cubic Rb2PdH6 [Fm-3m, No. 225] | HSE03 | calculated minimum vertical band gap 4.276 eV
rhombohedral Mg2GaBiO6 [R3, No. 146], -3% (10-10) biaxial strain | DFT (PBEsol) | energy relative to the unstrained structure 17.70 meV per atom | mean in-plane normal stress in the tension-positive convention -8.779 GPa
trigonal Li6OTe2 [P-3m1, No. 164] | r2SCAN meta-GGA | calculated E_gap 2.13 eV
tetragonal LaIrAl3 [I4mm, No. 107] | HSE06 hybrid DFT | single-crystal elastic constant C33 159.6 GPa | single-crystal elastic constant C44 37.21 GPa | isotropic Poisson ratio (VRH) 0.329 | isotropic aggregate VP 4.593 km s⁻¹ | polycrystalline transverse sound velocity 2.319 km s⁻¹ | Debye temperature derived from elastic moduli 284.1 K
rhombohedral Mg2Hg2S3Se [R3m, No. 160], -3% (11-20) biaxial strain | HSE06 hybrid DFT | calculated minimum vertical band gap 1.068 eV | energy relative to the unstrained structure 12.17 meV per atom | mean in-plane normal stress in the tension-positive convention -2.558 GPa
hexagonal ScCd2 [P6/mmm, No. 191] | DFT (PBEsol) (remark: without LO-TO splitting) | highest phonon wavenumber at q = 0 (without LO–TO splitting) 172 cm^-1
tetragonal Cs3AuI2 [I4/mmm, No. 139] | mBEEF | calculated minimum vertical band gap 3.298 eV
tetragonal LaCoAl5 [P4/mmm, No. 123] | HSE06 hybrid DFT (remark: without LO-TO splitting) | highest phonon wavenumber at q = 0 (without LO–TO splitting) 389 cm^-1
Ta3C2S [P63/mmc] | DFT (PBEsol) | min. optical phonon freq. at Γ (imag. as negative) 58.55 cm^-1 | phonon-limited basal-plane resistivity at 300 K 32.68 μΩ cm | phonon-induced electrical resistivity in the c direction at 300 K 33.09 μΩ cm | electron-phonon interaction constant lambda 0.685 | electron mean free path at 300 K 4.170 nm
rhombohedral Sn4PbSeTe4 [R3m, No. 160] | mTASK | hole effective mass (harmonic mean over directions) 0.165 m0
cubic TiCu2Ga [Fm-3m, No. 225] | r²SCAN-L | DOS within ~0.2 eV of EF 0.420 states/eV per atom | average vF 4.948 10⁵ m/s
orthorhombic Cs2H2FI3 [Fmm2, No. 42] | DFT (PBEsol) | effective mass of electrons 0.36 m0